Simulation summary

Compound & System & Method & Remark & Defect formation energy [eV] \\
\hline
C15b Laves phase CaMgNi$_{4}$ & neutral B interstitial, 24-atom supercell, referenced to the pure elements & rSCAN & doubtful: it includes the strain energy of another functional's geometry & 0.89 \\